Computed values

Q: What does HSE06 give for Zr15VO32 (P1)?
A: The size of the largest magnetic moment inside any vanadium atomic sphere is 0.77 μ_B.